First-principles data

* Br2 Cl4 Cs2 Ge1 [I4/mmm], (101) surface, 11.9 Å thick layer: r²SCAN theoretical lowest direct bandgap 2.149 eV
* Hg2 S3 Zn1 [Cmc2_1], (100) surface, 18.1 Å thick layer: HSE06 theoretical lowest direct bandgap 1.699 eV
* HgVO3 [P-1], sheet, 1 layer: r²SCAN+rVV10 theoretical lowest direct bandgap 2.598 eV
* Ag1 Cd1 In1 S3 [Cm], (010) surface, 6.1 Å thick layer: HISS theoretical lowest direct bandgap 2.661 eV